Simulation summary

DFT (LDA) gives a (0001) thin film of Tl (around 14 angstroms thick, outermost thallium swapped out for aluminum) an electron work function of 4.13 eV.
DFT-PBEsol predicts that Sn$_{2}$SSe(11-20) (R-3m) (film thickness 8.3 Å) has a mean NN distance of 2.670 Å, a film thickness (nucleus to nucleus) of 6.343 Å and a minimum interatomic distance of 2.633 Å.
DFT-HSE06 gives a neutral vacancy on the molybdenum sublattice in a sheet of MoS$_{2}$ (supercell of 36 atoms at an in-plane biaxial strain of +1.2%) (remark: doubtful) an electron affinity (EA) of 5.48 eV.
DFT-PBE predicts that a neutral C vacancy (site 3 of 4) in Ta7NbC8 (C2/m) (32-atom cell) has an average outward displacement of the defect's nearest neighbors of 0.043 Å and a largest displacement magnitude among host-lattice atoms of 0.047 Å.
DFT-PBEsol predicts that a neutral F vacancy in H4PF (P63mc) (36-atom cell, from the pure elements) has an E$_{form}$ of 5.46 eV.
DFT-PBE predicts that GaNbSi$_{2}$ (P2$_{1}$) (remark: doubtful: it includes the strain energy of another functional's geometry) has a heat of formation of -0.11 eV atom⁻¹.
DFT-PBE gives a (001) thin film of ScSb (around 12 angstroms thick, outermost scandium swapped out for gadolinium) an electron work function of 4.06 eV.
PET-OMAD-S (machine-learned potential) predicts that wurtzite InP(10-10) (film thickness 7.3 Å) has a γ$_{surf}$ of 0.60 J m⁻². Measurements on InP (F-43m) find a surface energy of 0.86 J/m² ((110) face, fracture surface energy).
DFT-PBEsol gives RhNiAl$_{2}$(110) (P4/mmm) (film thickness 4.1 Å) a γ$_{surf}$ of 1.98 J m⁻².
SCAN gives a neutral vacancy on the aluminum sublattice (site 2 of 2) in Sc$_{3}$InAl$_{2}$N$_{6}$ (C2) (36-atom supercell) (remark: doubtful: the moment doesn't fit the electron count, so bands are partly filled on this k-mesh) a total spin magnetic moment of the cell of 2.745 Bohr magnetons and a highest spin magnetic moment among all atomic sites of 0.309 Bohr magnetons.
DFT (LDA) gives PbZrS$_{3}$(010) (Pnma) (film thickness 3.7 Å) a mean NN distance of 2.445 Å, a film thickness (nucleus to nucleus) of 2.919 Å and a minimum interatomic distance of 2.360 Å.
DFT-HSE06 gives PbSnF$_{4}$ (C222$_{1}$) a computed largest energy gap near the Fermi level of 4.229 eV and a computed electronic gap between occupied and empty levels of 4.229 eV. Experimentally, PbSnF4 (fluorite, Fm-3m) has a band gap of 3.5 eV (quenched to room temperature).
DFT-r2SCAN gives NiAg3 (Pm-3m) (remark: doubtful) a DOS within ~0.2 eV of E$_{F}$ of 0.518 states/eV per atom.
DFT-PBE predicts that CdZn (P-6m2) has a lattice constant a of 3.002 Å, a c-axis length of 4.870 Å, a ρ$_{calc}$ of 7.767 g cm⁻³, a mean NN distance of 2.989 Å and a minimum interatomic distance of 2.989 Å.
WC predicts that MgCd$_{4}$Se$_{3}$Te$_{2}$ (R3m) has a computed band gap of 0.40 eV.
DFT-PBEsol gives a neutral vacancy on the magnesium sublattice in rock-salt MgO (in the magnesium-rich limit, using a cell of 54 atoms) an E$_{form}$ of 8.54 eV.